Formula & Space group & Functional & Result \\
\hline
CaHg₂TeO₆ & R3̄ & r2SCAN & O 2p PDOS per atom integrated over occupied states 5.1; normalized first moment of the occupied O 2p projected density of states about the VBM -2.38 eV \\
Sc6PtSn2 & P-62m & r2SCAN & Sn 5p PDOS per atom integrated over occupied states 3.4; centre of gravity of the occupied Sn 5p states with respect to the Fermi energy -2.39 eV \\
InSb₃Te₆ & P2₁/m & r2SCAN+rVV10 & In 5s PDOS per atom integrated over occupied states 1.2; normalized first moment of the occupied In 5s projected density of states about the VBM -5.80 eV; In 5p PDOS per atom integrated over occupied states 1.7; Sb 5s PDOS per atom integrated over occupied states 1.9; normalized first moment of the occupied Sb 5s projected density of states about the VBM -9.02 eV; Sb 5p PDOS per atom integrated over occupied states 2.8 \\
Cu₃MgNi₄O₁₂ & Im3̄ & r2SCAN+U & Cu 3d PDOS per atom integrated over occupied states 9.1; centre of gravity of the occupied Cu 3d states with respect to the Fermi energy -4.20 eV; Ni 3d PDOS per atom integrated over occupied states 8.0; centre of gravity of the occupied Ni 3d states with respect to the Fermi energy -3.84 eV; O 2p PDOS per atom integrated over occupied states 5.0; centre of gravity of the occupied O 2p states with respect to the Fermi energy -3.47 eV \\